{"formula": "Ba1 Cu1", "sg": "P6₃/mmc, #194", "xc": "r2SCAN+rVV10", "Ba 5p orbital occupancy per atom": 6.0, "occupied Ba 5p band center relative to the Fermi level [eV]": -14.26, "Cu 3d orbital occupancy per atom": 9.9, "occupied Cu 3d band center relative to the Fermi level [eV]": -3.00}
{"formula": "Fe1 Ni1 Pd14", "sg": "Amm2, #38", "xc": "HSE06", "calculated energy band gap [eV]": 0.00}
{"formula": "Ba1 F9 Pd3", "sg": "C222₁, #20", "xc": "r2SCAN", "dE_g/dP [meV/GPa]": 8.2, "calculated hydrostatic deformation potential of the gap (dE_g/dlnV) [eV]": -0.29, "calculated change in the smallest direct energy gap per unit volumetric strain [eV]": -0.81, "logarithmic volume derivative of the magnetic moment": -0.27, "inverse volume compressibility [GPa]": 35.6}
{"formula": "ordered CoAs₀.₅P₀.₅", "sg": "Pmn2₁, #31", "xc": "r2SCAN", "P 3p orbital occupancy per atom": 3.6, "occupied P 3p band center relative to the Fermi level [eV]": -5.24}
{"formula": "NiAsS", "sg": "P213", "xc": "r2SCAN", "magnitude of the As quadrupole coupling constant [MHz]": 150, "As NQR frequency ν_NQR (highest line) [MHz]": 75.0, "S-site V_zz [×10²¹ V/m²]": 6.61, "asymmetry parameter η of the S EFG tensor": 0.00, "magnitude of the S quadrupole coupling constant [MHz]": 11.1, "S NQR frequency ν_NQR (highest line) [MHz]": 5.55}
{"formula": "La2 Rh1 Si3", "sg": "Fmmm, #69", "xc": "r2SCAN", "resistivity–mean free path product along the worst axis [×10⁻¹⁶ Ω m²]": 68.0}
{"formula": "Ba3 Ca1 Cu6 La2 O13", "sg": "Cm, #8", "xc": "r2SCAN", "B/G ratio": 2.22, "longitudinal sound velocity [km/s]": 5.17, "v_t [km/s]": 2.74, "average elastic wave velocity v_m [km/s]": 3.06, "Debye temperature T_D [K]": 376, "minimum lattice thermal conductivity [W/(m·K)]": 1.0}
{"formula": "Cs2 Se3", "sg": "Cmc2₁, #36", "xc": "r2SCAN+rVV10", "electron DOS mass m_de [mₑ]": 0.78, "N_C (300 K) [cm^-3]": 1.7e+19, "energy offset of the second conduction band from the first [eV]": 1.12, "effective hole mass [mₑ]": 3.5, "density-of-states mass m_d* for holes [mₑ]": 4.8, "N_V (300 K) [cm^-3]": 2.6e+20}
{"formula": "La2 Mg1 Mo1 O6", "sg": "P1̄, #2", "xc": "r2SCAN+U shifted to the HSE06 gap", "calculated onset energy in excess of the band gap E_g [eV]": 1.67, "direct absorption edge (α = 10 μm⁻¹) [eV]": 3.58, "α at 589 nm (direct transitions only) [per μm]": 0.91, "maximum theoretical PV efficiency for a 0.5-micrometer-thick absorber (direct absorption only) [%]": 7.8}
{"formula": "Cu5 La2 Rh5", "sg": "Pmmm, #47", "xc": "r2SCAN", "Cu 3d orbital occupancy per atom": 9.7, "occupied Cu 3d band center relative to the Fermi level [eV]": -2.99}
{"formula": "K5NaI6", "sg": "C2/m", "xc": "r2SCAN+rVV10", "electron effective mass along an axis tilted 3 degrees from [101] [mₑ]": 0.33, "effective mass of electrons in the plane perpendicular to that direction [mₑ]": 0.34}
{"formula": "CaY2Zn4Si4", "sg": "Immm", "xc": "r2SCAN", "Ca 3d contribution to N(E_F) in states per eV per Ca atom": 0.29, "Y 4d contribution to N(E_F) in states per eV per Y atom": 0.81, "Zn 3d contribution to N(E_F) in states per eV per Zn atom": 0.015, "Si 3p contribution to N(E_F) in states per eV per Si atom": 0.21}